Computed values

rhenium nitride tetrachloride in I4, at 4 GPa / rVV10 (remark: without LO-TO splitting) / highest optical phonon frequency at Γ 972 cm^-1
Mg₂PbGeSb₄ in I-4 / MACE-MPA-0 (machine-learned potential) / isotropic shear modulus μ (Hill approximation) 8.74 GPa / Young's modulus (Voigt–Reuss–Hill average) 24.49 GPa / C11 50.18 GPa / C12 37.50 GPa / C13 36.28 GPa / C33 48.50 GPa
LaAu₂AgAl₂ in P-3m1, on the lattice of SrAu2AgAl2 / r2SCAN / bulk resistivity × MFP, c direction 29.90 10⁻¹⁶ Ω m²
Y₃Au₃Ag₃Al₂Ga in Imm2, +2.4% uniaxial strain along [001] / PBEsol / near-Fermi-level density of states (DOS, window half-width ≈ 0.4 eV) 0.375 states/eV per atom / E_strain 1.469 meV/atom / axial stress under uniaxial loading (tensile positive) 0.948 GPa